Simulation summary

* ordered Sc₀.₇₅In₀.₂₅N (I4/mmm), neutral scandium vacancy defect (Vac_{Sc}) (site 1 of 2), 32-atom supercell, elemental reference states: DFT (PBE) formation energy 8.69 eV
* BrCu₂Se (R3m), (112̄0) face, 5.8 Å slab: rSCAN density of states within about 0.2 eV of the Fermi level 0.941 states/eV per atom
* CHfN₂Zr₂ (P3m1), neutral hafnium vacancy defect (Vac_{Hf}), 24-atom supercell, elemental reference states: PET-OMAD-S (machine-learned potential) formation energy 5.74 eV
* ordered InP₀.₅As₀.₅ (R3m), (112̄0) face, 8.6 Å slab: HSE06 hybrid DFT calculated band gap 1.62 eV
* alpha-MoSi2 (I4/mmm), (001) surface, 15.7 Å film: LDA (VWN) (remark: doubtful) density of states within about 0.2 eV of the Fermi level 0.284 states/eV per atom
* Ag₈OS₃ (F4̄3m): DFT (PBE) (remark: doubtful: the cell and its end members may not have kept one structure) energy of mixing from Ag2O and Ag2S in the Pn-3m structure 26.76 meV/atom
* AlN (aluminum nitride), sheet: HSE03 ionization potential 5.97 eV
* CdCl₂ (cadmium chloride) (R3̄m), sheet, layer count 3: HSE06@PBE ionization potential 8.95 eV
* Si₄VW (Cmmm): PET-OMat-S (machine-learned potential) bulk modulus 190 GPa
* AsGaIn₂P₂ (Imm2), cadmium dopant on a gallium site (Cd_{Ga}), 1/5 substitution: DFT-LDA calculated widest gap near the Fermi level 0.433 eV, calculated gap between filled and empty levels 0.000 eV
* Al₂NP (R3m): PBE+D3(BJ) lattice constant a 3.446 Å, lattice constant c 17.37 Å
* ordered YTa₀.₅Nb₀.₅O₄ (P1̄): DFT (PBE) density 6.006 g/cm³, mean distance to the nearest neighbour 2.024 Å, lattice constant a 4.996 Å, lattice constant b 5.823 Å, lattice constant c 5.887 Å, mean distance from Nb to its 6 nearest neighbours 2.013 Å
* GaP (gallium phosphide) (P3m1), carbon dopant on a phosphorus site (C_{P}), 1/18 substitution: DFT (PBE) (remark: doubtful) substitution energy 2.65 eV
* wurtzite magnesium oxide (P6₃mc): revPBE+D3(BJ) (remark: doubtful: it includes the strain energy of another functional's geometry) formation energy -2.51 eV/atom [experiment: MgO (rock salt, Fm-3m): formation enthalpy = -143.9 kcal/mol]
* ordered Mg₀.₈Zn₀.₂O (Immm), (001) face, 7.4 Å slab: DFT (PBE) (remark: doubtful: it includes the strain energy of another functional's geometry) surface energy 2.16 J/m2
* rock-salt RbH (Fm-3m), (110) surface, 12.6 Å film: DFT-LDA electron affinity 0.82 eV
* NbSeTe (P3̄m1), sheet, 1 ML: PBE+D3(BJ) (remark: doubtful) work function 5.24 eV
* Ba2SrPt3Sb3 (R32), Bi substituting for Sb, 1 in 12: DFT (PBE) (remark: doubtful: it includes the strain energy of another functional's geometry) substitution energy 0.55 eV
* ordered WS₁.₅Te₀.₅ (R3m), chlorine dopant on a sulfur site (Cl_{S}) (site 3 of 3), 8.33% Cl doping: PBE+D3(BJ) calculated widest gap near the Fermi level 0.638 eV, calculated gap between filled and empty levels 0.000 eV
* C₃GeSi₄ (Pmm2), neutral copper interstitial (Cuᵢ), 32-atom supercell, elemental reference states: DFT-LDA (remark: doubtful: it includes the strain energy of another functional's geometry) formation energy 2.44 eV
* PtS2, neutral S-on-Pt antisite in a sheet, under +2% of biaxial strain in its plane, 36-atom cell, S-rich: SevenNet-0 (machine-learned potential) formation energy 1.55 eV
* ordered In₀.₅Ga₀.₅Te (P6₃mc), sheet, layer count 3: r²SCAN+D3(BJ) (remark: doubtful) ionization potential 4.87 eV
* Al₂O₃ (alumina) (R3m), (112̄0) face, 6.0 Å slab: DFT-LDA electron affinity 3.10 eV [experiment: Al2O3 (amorphous): electron affinity = 3 eV]
* cubic BaSnO3 (Pm-3m): HSE06 hybrid DFT calculated widest gap near the Fermi level 2.598 eV, calculated gap between filled and empty levels 2.598 eV [experiment: band gap = 3.1 eV (perovskite)]